Relaxed structures from a DFT study of the fcc Ir(111) / about 10 Å of melt-quenched Ti3SiN4 / fcc Ir(111) junction

They can include metastable forms and reference structures, such as a clean host or a free molecule. Learned potentials proposed many of the starting structures, and made any amorphous part.

One of the parted halves (Ir60N15Si6Ti10), relaxed in r2SCAN with the first 24 atoms held:
91
Lattice="9.4182 0 0 -4.7091 8.1564 0 0 0 43" pbc="T T F"
Ir 4.283 0.479 34.056
Ir 8.992 0.479 34.056
Ir 1.929 1.838 34.056
Ir 6.638 1.838 34.056
Ir -0.426 3.198 34.056
Ir 4.283 3.198 34.056
Ir 1.929 4.557 34.056
Ir 6.638 4.557 34.056
Ir -0.426 5.917 34.056
Ir 4.283 5.917 34.056
Ir -2.78 7.276 34.056
Ir 1.929 7.276 34.056
Ir 1.144 0.479 36.276
Ir 5.853 0.479 36.276
Ir 3.498 1.838 36.276
Ir 8.207 1.838 36.276
Ir 1.144 3.198 36.276
Ir 5.853 3.198 36.276
Ir -1.211 4.557 36.276
Ir 3.498 4.557 36.276
Ir 1.144 5.917 36.276
Ir 5.853 5.917 36.276
Ir -1.211 7.276 36.276
Ir 3.498 7.276 36.276
N 2.139 2.695 22.433
N 1.161 5.785 22.426
N -1.473 4.045 22.5
N 6.849 0.864 22.612
Si 3.932 5.846 22.649
N -4.198 7.434 22.64
N -1.418 7.39 22.644
Ti 0.583 4.063 22.721
Ti -2.442 5.784 22.707
Ti 0.586 7.507 22.714
Ti 1.934 0.651 22.872
Si 8.381 0.142 23.119
Si 7.475 2.478 23.149
Si 3.574 3.011 23.22
N -0.396 1.692 23.567
N 4.468 4.397 23.589
N 4.105 1.685 24.08
N 3.325 6.863 24.084
N 6.636 2.932 24.581
N 0.641 4.129 24.603
N -2.827 5.708 24.601
N 0.597 7.45 24.568
N 1.872 0.54 24.785
Ti 1.661 5.92 25.101
Ti -1.346 7.212 25.059
Ti 5.821 1.147 25.232
Si 5.507 4.225 25.171
Ti -1.265 4.395 25.24
Ti 5.135 7.201 25.167
Ti 0.58 2.18 25.289
Si 3.194 1.607 25.603
Ir 4.327 3.229 27.056
Ir 9.007 0.487 27.211
Ir -0.44 5.91 27.232
Ir 4.268 0.446 27.345
Ir 4.306 5.912 27.257
Ir -0.461 3.158 27.402
Ir 1.932 4.582 27.422
Ir 1.939 7.279 27.375
Ir 6.642 1.806 27.495
Ir 1.899 1.894 27.519
Ir 6.629 4.529 27.455
Ir -2.799 7.252 27.483
Ir 1.143 0.481 29.63
Ir 5.854 0.486 29.645
Ir 5.845 3.197 29.649
Ir 3.502 4.545 29.623
Ir 1.148 5.919 29.598
Ir 5.843 5.916 29.647
Ir -1.194 7.271 29.631
Ir 3.507 7.263 29.601
Ir 8.22 1.832 29.674
Ir 3.521 1.85 29.659
Ir 1.141 3.228 29.684
Ir -1.211 4.568 29.65
Ir 0.366 7.273 31.845
Ir 2.711 0.474 31.853
Ir 7.428 0.468 31.857
Ir 0.362 1.834 31.873
Ir 5.07 1.837 31.869
Ir 2.716 3.196 31.866
Ir 7.422 3.198 31.861
Ir 0.358 4.57 31.862
Ir 5.061 4.561 31.859
Ir -2.004 5.916 31.863
Ir 2.718 5.917 31.854
Ir 5.06 7.277 31.859

One of the parted halves (Ir60N15Si6Ti10, net moment 0.8 μB), relaxed in r2SCAN with the first 24 atoms held:
91
Lattice="9.4182 0 0 -4.7091 8.1564 0 0 0 43" pbc="T T F"
Ir 4.283 0.479 34.056
Ir 8.992 0.479 34.056
Ir 1.929 1.838 34.056
Ir 6.638 1.838 34.056
Ir -0.426 3.198 34.056
Ir 4.283 3.198 34.056
Ir 1.929 4.557 34.056
Ir 6.638 4.557 34.056
Ir -0.426 5.917 34.056
Ir 4.283 5.917 34.056
Ir -2.78 7.276 34.056
Ir 1.929 7.276 34.056
Ir 1.144 0.479 36.276
Ir 5.853 0.479 36.276
Ir 3.498 1.838 36.276
Ir 8.207 1.838 36.276
Ir 1.144 3.198 36.276
Ir 5.853 3.198 36.276
Ir -1.211 4.557 36.276
Ir 3.498 4.557 36.276
Ir 1.144 5.917 36.276
Ir 5.853 5.917 36.276
Ir -1.211 7.276 36.276
Ir 3.498 7.276 36.276
N 2.134 2.681 22.445
N 1.064 5.787 22.359
N -1.456 3.98 22.453
N 6.832 0.848 22.639
Si 3.942 5.844 22.634
N -4.24 7.409 22.648
N -1.444 7.43 22.605
Ti 0.571 4.056 22.694
Ti -2.39 5.737 22.666
Ti 0.541 7.511 22.698
Ti 1.895 0.627 22.853
Si 8.353 0.113 23.14
Si 7.485 2.453 23.152
Si 3.582 3.004 23.21
N -0.4 1.652 23.589
N 4.496 4.386 23.557
N 4.13 1.699 24.088
N 3.301 6.832 24.101
N 6.656 2.922 24.586
N 0.623 4.141 24.589
N -2.811 5.69 24.607
N 0.559 7.413 24.559
N 1.879 0.521 24.776
Si 5.523 4.218 25.14
Ti 1.658 5.92 25.116
Ti -1.373 7.194 25.075
Ti 5.82 1.126 25.212
Ti 5.132 7.187 25.166
Ti 0.594 2.173 25.279
Ti -1.257 4.37 25.263
Si 3.2 1.606 25.591
Ir 4.334 3.239 27.042
Ir 9.014 0.489 27.211
Ir 4.269 0.449 27.336
Ir -0.436 5.91 27.251
Ir 4.31 5.913 27.274
Ir -0.455 3.155 27.402
Ir 1.936 4.581 27.426
Ir 1.941 7.28 27.375
Ir 6.643 1.804 27.487
Ir 1.906 1.895 27.513
Ir 6.631 4.529 27.46
Ir -2.797 7.251 27.484
Ir 1.145 0.484 29.63
Ir 5.856 0.487 29.642
Ir 5.848 3.196 29.649
Ir 3.505 4.545 29.626
Ir -1.209 4.567 29.65
Ir 1.152 5.92 29.601
Ir 5.845 5.918 29.65
Ir -1.191 7.272 29.631
Ir 3.509 7.264 29.601
Ir 8.221 1.832 29.672
Ir 3.524 1.852 29.657
Ir 1.144 3.227 29.683
Ir 0.368 7.274 31.844
Ir 2.713 0.475 31.852
Ir 7.43 0.468 31.857
Ir 0.364 1.835 31.873
Ir 5.072 1.838 31.869
Ir 2.718 3.196 31.867
Ir 7.424 3.198 31.86
Ir 0.36 4.57 31.862
Ir 5.063 4.561 31.86
Ir -2.002 5.917 31.863
Ir 2.72 5.917 31.855
Ir 5.062 7.278 31.859

One of the parted halves (Ir60N25Si8Ti16), relaxed in r2SCAN with the first 24 atoms held:
109
Lattice="9.4182 0 0 -4.7091 8.1564 0 0 0 43" pbc="T T F"
Ir 3.139 0 6.5
Ir 7.849 0 6.5
Ir 0.785 1.359 6.5
Ir 5.494 1.359 6.5
Ir -1.57 2.719 6.5
Ir 3.139 2.719 6.5
Ir 0.785 4.078 6.5
Ir 5.494 4.078 6.5
Ir -1.57 5.438 6.5
Ir 3.139 5.438 6.5
Ir -3.924 6.797 6.5
Ir 0.785 6.797 6.5
Ir 1.57 0 8.72
Ir 6.279 0 8.72
Ir -0.785 1.359 8.72
Ir 3.924 1.359 8.72
Ir 1.57 2.719 8.72
Ir 6.279 2.719 8.72
Ir -0.785 4.078 8.72
Ir 3.924 4.078 8.72
Ir -3.139 5.438 8.72
Ir 1.57 5.438 8.72
Ir -0.785 6.797 8.72
Ir 3.924 6.797 8.72
Ir 2.354 1.36 10.915
Ir 7.068 1.361 10.919
Ir 0.006 2.713 10.908
Ir 4.702 2.71 10.911
Ir 2.36 4.081 10.925
Ir 7.062 4.074 10.918
Ir -0.001 5.435 10.915
Ir 4.712 5.437 10.922
Ir -2.348 6.8 10.903
Ir 2.353 6.803 10.916
Ir 0.006 8.144 10.913
Ir 4.706 8.155 10.915
Ir 0.792 1.352 13.136
Ir 5.497 1.362 13.128
Ir -1.542 2.732 13.126
Ir 3.139 2.72 13.129
Ir 0.803 4.098 13.148
Ir 5.489 4.06 13.116
Ir -1.574 5.446 13.117
Ir 3.151 5.452 13.139
Ir -3.909 6.797 13.123
Ir 0.79 6.784 13.148
Ir -1.558 8.151 13.126
Ir 3.139 8.152 13.167
Ir 3.922 1.325 15.337
Ir 1.528 2.715 15.34
Ir 6.223 0.035 15.449
Ir -0.78 1.374 15.352
Ir 6.305 2.716 15.35
Ir -0.776 4.134 15.405
Ir 3.894 4.063 15.435
Ir 6.243 5.44 15.392
Ir 3.953 6.794 15.363
Ir -3.112 8.113 15.397
Ir 1.581 5.456 15.5
Ir -0.823 6.805 15.48
Si 3.019 2.551 17.164
Si 3.09 5.999 17.35
Ti 5.522 3.556 17.429
Si 6.985 0.786 17.497
N -0.871 1.515 17.489
Ti 0.867 0.76 17.632
Ti -2.479 6.185 17.59
Ti 0.433 6.796 17.606
Ti -0.784 3.528 17.684
N 2.386 7.346 18.333
N -2.404 4.386 18.4
N 1.653 2.49 18.537
N 3.351 4.78 18.637
N -3.705 7.252 18.604
N 6.143 1.808 18.656
N 0.33 5.032 18.765
N -0.584 7.999 18.836
Si 4.447 1.545 18.871
Si 1.812 4.151 19.029
Ti 6.622 3.162 20.219
Ti 2.644 7.734 20.215
N 4.344 2.448 20.38
Si -0.174 4.728 20.448
N -0.869 3.172 20.53
Ti -3.985 7.205 20.493
N 8.916 0.662 20.607
Ti 0.935 2 20.606
Ti 4.048 4.498 20.613
N 2.137 0.456 20.818
N 1.553 4.142 20.793
Ti -0.784 7.729 20.763
N 5.866 4.944 20.893
N 3.627 6.359 21.058
N 1.088 7.736 21.215
N -1.047 5.927 21.28
N 6.513 2.296 22.145
Ti 8.25 1.571 22.289
Ti 4.646 2.252 22.259
Si -2.554 5.509 22.314
Si 2.051 0.487 22.58
N 1.082 1.997 22.715
Ti 1.924 3.98 22.72
N 3.764 3.999 22.654
N -3.508 7.059 22.699
N 3.818 0.533 22.854
Ti 3.745 6.382 22.935
Ti 1.177 7.579 23.05
N 1.764 5.794 23.305
N 3.01 8.129 23.285

One of the parted halves (Ir60N7Ti8), relaxed in r2SCAN with the first 24 atoms held:
75
Lattice="9.4182 0 0 -4.7091 8.1564 0 0 0 43" pbc="T T F"
Ir -0.069 0.636 33.874
Ir 4.64 0.636 33.874
Ir 2.285 1.995 33.874
Ir 6.994 1.995 33.874
Ir -0.069 3.355 33.874
Ir 4.64 3.355 33.874
Ir -2.424 4.714 33.874
Ir 2.285 4.714 33.874
Ir -0.069 6.074 33.874
Ir 4.64 6.074 33.874
Ir -2.424 7.433 33.874
Ir 2.285 7.433 33.874
Ir 3.07 0.636 36.094
Ir 7.779 0.636 36.094
Ir 0.716 1.995 36.094
Ir 5.425 1.995 36.094
Ir -1.639 3.355 36.094
Ir 3.07 3.355 36.094
Ir 0.716 4.714 36.094
Ir 5.425 4.714 36.094
Ir -1.639 6.074 36.094
Ir 3.07 6.074 36.094
Ir -3.993 7.433 36.094
Ir 0.716 7.433 36.094
N 1.477 0.025 24.319
N 0.312 7.388 24.262
N 1 3.849 24.444
N 4.281 4.85 24.439
N 4.422 1.941 24.495
Ti 3.389 0.231 24.888
Ti 6.01 0.775 24.944
N 7.467 2.23 24.881
Ti 2.938 3.491 24.924
Ti 5.631 3.526 24.923
Ti -0.913 3.895 25.041
N -2.461 5.067 24.967
Ti 1.197 5.938 25.049
Ti 5.537 6.354 24.964
Ti 0.629 1.514 25.088
Ir 7.035 2.006 27.027
Ir 2.312 1.981 27.065
Ir -2.435 4.79 27.118
Ir 2.292 7.405 27.064
Ir -0.08 0.596 27.245
Ir -0.051 6.018 27.178
Ir 4.665 0.611 27.267
Ir -0.039 3.34 27.316
Ir 4.616 3.35 27.279
Ir 2.341 4.724 27.267
Ir 4.637 6.109 27.3
Ir -2.381 7.448 27.271
Ir 7.753 0.653 29.438
Ir 5.438 1.998 29.424
Ir -1.642 3.364 29.424
Ir 5.419 4.708 29.44
Ir 0.719 7.43 29.44
Ir 3.06 0.646 29.467
Ir 0.716 1.969 29.475
Ir 3.044 3.344 29.483
Ir 0.716 4.724 29.463
Ir -1.652 6.082 29.457
Ir 3.056 6.087 29.493
Ir -3.997 7.433 29.483
Ir 1.494 0.625 31.691
Ir 6.204 0.635 31.673
Ir -0.864 2.001 31.674
Ir 3.858 1.993 31.671
Ir 1.486 3.355 31.68
Ir 6.213 3.355 31.667
Ir -0.863 4.716 31.673
Ir 3.856 4.712 31.68
Ir -3.213 6.066 31.687
Ir 1.495 6.077 31.688
Ir -0.851 7.431 31.67
Ir 3.845 7.442 31.681
